Calculated properties

compound  space group  functional  result
LiCoSi (lithium cobalt silicide)  Pnma  DFT-r2SCAN  volume 10.8 A^3/atom
Ta2SbO7  Cc  r2SCAN+rVV10  crystallographic density Dx 8.09 g cm⁻³; decomposition energy ΔEd (compound minus competing phases) 14 meV per atom; atomization energy per atom 6.59 eV/atom
MnFeGa2  P4/mmm  DFT-r2SCAN  volume 13.5 A^3/atom
CoGeS3  C2221  DFT-r2SCAN  maximum local magnetic moment 2.21 μ_B; saturation magnetic polarisation Js 0.00 T; min(E_non-FM) − EFM -126 meV per magnetic atom
Bi3GaSe6 (bismuth gallium selenide)  P21/m  PET-MAD, harmonic, on a structure that the potential relaxed and DFT didn't  minimum optical mode frequency at Γ from a machine-learning force field (MLFF, imaginary modes negative) 17 1/cm; MLIP highest zone-center phonon frequency without the non-analytical correction 260 1/cm; MLIP-predicted frequency of the softest cell-doubling mode (negative for an unstable mode) 9 1/cm; frequency of the most unstable phonon mode with a machine-learned interatomic potential (negative, or 0 if all modes are stable) 0 1/cm; MLIP maximum phonon frequency 264 1/cm; MLIP-predicted mean phonon wavenumber 115 1/cm
Mg2Sc2O5 (magnesium scandium oxide)  C2/m  DFT-r2SCAN  crystallographic density Dx 3.63 g cm⁻³; decomposition energy ΔEd (compound minus competing phases) 70 meV per atom; atomization energy per atom 6.25 eV/atom
YCrNbO7 (yttrium chromium niobium oxide)  P-1  r2SCAN+rVV10  ΔHf -2.73 eV/atom
LuCuO3 (lutetium copper oxide)  Cmc21  r2SCAN+U  ΔHf -2.25 eV/atom